Calculated properties

Hf3ZnC2 (P6_3/mmc, #194) by r²SCAN+rVV10 -> theoretical bandgap energy 0.0 eV